Simulation summary

Hf0.56Zr0.39Ti0.05Ox glass / r2SCAN (remark: a learned potential made the glass) / static dielectric constant 20.7